Compound  Symmetry  Case  Method  Remark  Result
monoclinic ordered TiNbGe3.5Si0.5  C2  -  GGA-PBEsol  -  electronic DOS in a window of about ±0.4 eV centered on the Fermi energy 0.359 states/eV per atom
monoclinic Y6PAs5  C2/m  -  r2SCAN+D3(BJ)-ATM  -  electronic DOS in a window of about ±0.4 eV centered on the Fermi energy 0.079 states/eV per atom
hexagonal BaPdP  P-6m2  neutral point defect Va_{P}, 24 atoms per supercell  r2SCAN meta-GGA  doubtful  electronic DOS in a window of about ±0.4 eV centered on the Fermi energy 0.398 states/eV per atom
monoclinic Ti3Pt4Si4  C2/m  point defect Ga_{Si} (next to 6 Pt and 3 Ti), 1/12 substitution  HSE06 hybrid DFT  -  electronic DOS in a window of about ±0.4 eV centered on the Fermi energy 0.305 states/eV per atom
hexagonal MgLaSn  P63/mmc  -  HSE06 hybrid DFT  -  electronic DOS in a window of about ±0.4 eV centered on the Fermi energy 0.430 states/eV per atom
triclinic WVS2Se2  P1  -  DFT-LDA  -  electronic DOS in a window of about ±0.4 eV centered on the Fermi energy 0.538 states/eV per atom
trigonal Ir5Co9  P3m1  point defect Au_{Ir} (site 3 of 5), 20% Au doping  HSE06 hybrid DFT  doubtful: the cell isn't fully relaxed  electronic DOS in a window of about ±0.4 eV centered on the Fermi energy 0.383 states/eV per atom; spin polarisation near the Fermi level -25.06 %; cell spin magnetic moment 21.26 μB; max. atomic spin moment m_s 2.376 μB
rhombohedral In2Ga2N3As  R3m  -  mTASK  -  electronic DOS in a window of about ±0.4 eV centered on the Fermi energy 0.053 states/eV per atom
cubic Pt7Sn  Fm-3m  -  rev-vdW-DF2  -  electronic DOS in a window of about ±0.4 eV centered on the Fermi energy 0.986 states/eV per atom
L12 NbRu3  -  point defect Cd_{Nb}, 1/8 substitution  r2SCAN+SOC  -  electronic DOS in a window of about ±0.4 eV centered on the Fermi energy 1.114 states/eV per atom
CoAl3  Cmcm  neutral Al vacancy (13-fold site), 24-atom cell  HSE06 hybrid DFT  doubtful: a missing or small moment may come from starting with too little spin, or none  electronic DOS in a window of about ±0.4 eV centered on the Fermi energy 0.256 states/eV per atom
tetragonal Pd9In2Sb  P4/mmm  point defect Cd_{In}, 1/8 substitution  r2SCAN+SOC  -  electronic DOS in a window of about ±0.4 eV centered on the Fermi energy 0.576 states/eV per atom